Simulation summary

orthorhombic Sn2Fe3 (Pnma, No. 62); r2SCAN; Fe 3d orbital occupancy per atom: 6.8; occupied Fe 3d band center relative to the Fermi level: -2.77 eV; Sn 5s orbital occupancy per atom: 1.5; occupied Sn 5s band center relative to the Fermi level: -8.08 eV; Sn 5p orbital occupancy per atom: 3.0; occupied Sn 5p band center relative to the Fermi level: -3.67 eV